Computed values

Crystal & Symmetry & Case & Functional & Ratio of the maximum n-type power factor along the best axis to the worst-axis power factor at the same carrier concentration and 300 K & p-type N_v*K* at room temperature and a carrier density of 10²⁰ cm⁻³ & p-type PF_best/PF_worst at room temperature and the optimal doping for the best axis & Dual-sign Seebeck coefficient at room temperature [μV K⁻¹] \\
\hline
SnCdAg2TeSe3 & Cm & temperature: 300, doping: 20 & r²SCAN & 1.0 & 1.9 & 12.7 & -25 \\